DFT results

C8H12Li2N2O13 [P2_1/m] was studied in r²SCAN+rVV10, where its bulk modulus K equals 30 GPa.
Within r2SCAN meta-GGA, La3GaC [C2/m] is found to have a bulk modulus K of 36 GPa.
Ca4Y3ScSe8 [R-3m] was studied in r2SCAN meta-GGA, where its bulk modulus K equals 66 GPa.
Within r2SCAN meta-GGA, BaTeF6 [Fdd2] is found to have a bulk modulus K of 35 GPa.
Within r2SCAN meta-GGA, Ca(PF6)F [P-1] is found to have a bulk modulus K of 45 GPa.
Within r2SCAN meta-GGA, chalcopyrite ZnSiN2 is found to have a bulk modulus K of 217 GPa.
Within r2SCAN meta-GGA, MgAlCrS4 [Imma] is found to have a bulk modulus K of 91 GPa.
K2CuP2O7 [Pnma] was studied in r2SCAN meta-GGA, where its bulk modulus K equals 37 GPa.